* Pd2Al3 (P-3m1), free-standing 1.2 nm diameter [2-1-10] nanowire, 30 atoms per repeat, as Al18Pd12, 300 K, current along the wire: RPBE on rescaled r2SCAN geometries (remark: not checked against measurements) ballistic Landauer conductance 6.68 G₀, specific ballistic conductance G_b/A 0.445 ×10¹⁵ S/m², Sharvin conductance per unit area relative to the bulk value 0.816, relative conductivity σ/σ_bulk (constant-τ approximation, same τ for both) 0.469